{"compound": "intermetallic V7Co", "space_group": "No. 229", "system": "Zr substitutional on vanadium (next to 8 V), sublattice concentration 1/28", "method": "DFT-PBEsol", "substitution energy [eV]": 1.30}